baddeleyite-type HfO2, titanium-hydrogen pair (Ti(Hf)–H(i)), M_tot = 0 μ_B at q = -1, M_tot = 1 μ_B at q = -2, metastable state at q = -1 / DD-r2SCAN (remark: one charge is never the lowest (negative U); the pair isn't bound at some charges; such values missed their lab check) / Eem for electron capture at q = -1 (vertical, if radiative): 1.23 eV / optical ionization energy (vertical) for electron detrapping from charge -2: 3.43 eV